First-principles data

Q: What does RPBE give for an ordered alloy with As substituting for 1 of 8 P atoms in InP (indium phosphide) in F-43m (neutral In8P7As supercell, space group F-43m, (111)[11-2] shear, all other stress components relaxed) (remark: not checked against measurements; earlier instabilities weren't tested)?
A: The theoretical strength in shear τth (first local maximum of the Cauchy stress) is 4.20 GPa, the engineering shear strain at peak shear stress is 38.5 % and the relative change in theoretical shear strength compared with the undoped material is -4.7 %.

Task: estimate the DFT-PBEsol result for an ordered alloy with Cd substituting for 1 of 8 Ga atoms in GaAs (gallium arsenide) in F-43m (neutral Ga7CdAs8 supercell, space group F-43m, (111)[11-2] shear, all other stress components relaxed) (remark: not checked against measurements; earlier instabilities weren't tested).
Answer: theoretical strength in shear τth (first local maximum of the Cauchy stress) 4.45 GPa, engineering shear strain at peak shear stress 31.5 % and relative change in theoretical shear strength compared with the undoped material -11.7 %

Q: What does RPBE give for cubic HfN (hafnium nitride) in Fm-3m (sheared along [11-2] on (111), cell otherwise free to relax) (remark: the same calculation in r2SCAN missed its lab check; in r2SCAN an instability sets in before the peak)?
A: The theoretical strength in shear τth (first local maximum of the Cauchy stress) is 36.3 GPa.

Task: estimate the RPBE result for cubic CoSi (cobalt monosilicide) in P2_13 (B20 structure, shear on the (001) plane in the [010] direction, all other stress components relaxed to zero) (remark: the same calculation in r2SCAN missed its lab check).
Answer: theoretical strength in shear τth (first local maximum of the Cauchy stress) 14.3 GPa

Task: estimate the rev-vdW-DF2 result for ZrS2 in P-3m1 (1T polytype, in shear on (0001) along [1-100], other stresses relaxed) (remark: the same calculation in r2SCAN+rVV10 missed its lab check; the indices depend on the axes' setting, which may be turned 180° about c from the usual one).
Answer: theoretical strength in shear τth (first local maximum of the Cauchy stress) 0.50 GPa

Task: estimate the DFT-PBEsol result for hexagonal TaSi2 (tantalum disilicide) in P6_222 (C40 crystal, shear plane (0001), shear direction [01-10], cell otherwise free to relax) (remark: the same calculation in r2SCAN missed its lab check).
Answer: theoretical strength in shear τth (first local maximum of the Cauchy stress) 20.5 GPa

Task: estimate the RPBE result for orthorhombic ZrO2 (zirconia) in Pca2_1 (polar o-phase (b < c < a setting), (001)[010] shear, remaining stresses relaxed) (remark: the same calculation in r2SCAN missed its lab check; the crystal gives way abruptly).
Answer: theoretical strength in shear τth (first local maximum of the Cauchy stress) 5.52 GPa

Q: What does RPBE give for tetragonal Mo5Si3 (pentamolybdenum trisilicide) in I4/mcm (W5Si3-type, (110)[1-11] shear, other stress components relaxed) (remark: the same calculation in r2SCAN missed its lab check)?
A: The theoretical strength in shear τth (first local maximum of the Cauchy stress) is 17.4 GPa.

Q: What does RPBE give for hexagonal Ti2AlC in P6_3/mmc (MAX phase, (0001)[2-1-10] shear, other stresses relaxed) (remark: the same calculation in r2SCAN missed its lab check)?
A: The theoretical strength in shear τth (first local maximum of the Cauchy stress) is 9.87 GPa.

Task: estimate the DFT-PBEsol result for cubic Rh (rhodium) in Fm-3m (sheared along [110] on (001), cell otherwise free to relax) (remark: the same calculation in r2SCAN missed its lab check; in r2SCAN an instability sets in before the peak).
Answer: theoretical strength in shear τth (first local maximum of the Cauchy stress) 25.6 GPa

Q: What does DFT (r2SCAN) give for cubic SrF2 (strontium fluoride) in Fm-3m (CaF2-type, under pure shear stress on (001) along [100]) (remark: this method missed its lab check; in r2SCAN an instability sets in before the peak)?
A: The theoretical strength in shear τth (first local maximum of the Cauchy stress) is 10.2 GPa and the theoretical shear strength normalised by the shear modulus is 0.309.

Q: What does RPBE give for TiAl3 in I4/mmm (D022 structure, in shear on (010) along [100], other stresses relaxed) (remark: the same calculation in r2SCAN missed its lab check)?
A: The theoretical strength in shear τth (first local maximum of the Cauchy stress) is 18.4 GPa.